An O atom (bonded to 2 In and 2 Zn; 2.74 Å from the defect) at interstitial H (charge -1; as a hydroxyl; nearest metals In at 2.3 Å, In at 2.5 Å, Zn at 2.5 Å, In at 2.6 Å and In at 2.8 Å) in amorphous 4:2:3 indium-gallium-zinc oxide was studied in LAK on r2SCAN geometries (remark: such values missed their lab check; a learned potential made the glass; metals trap two of the electrons, and in HSE06 such forms are almost never as stable as charge +1; the sign means little, as η is near 1), where its ¹⁷O QCC (C_Q) equals -2.71 MHz.
Within HSE06 on r2SCAN geometries, an O atom (bonded to 4 Zn; 3.21 Å from the defect) at interstitial H (charge +1; as a hydroxyl; nearest metals Zn at 2.1 Å, Zn at 2.4 Å, In at 2.6 Å, In at 2.7 Å and Zn at 2.7 Å) in a-InZnO (In:Zn = 1:3) (remark: such values missed their lab check; a learned potential made the glass; includes a lasting rearrangement of the glass) is found to have a ¹⁷O QCC (C_Q) of 4.24 MHz.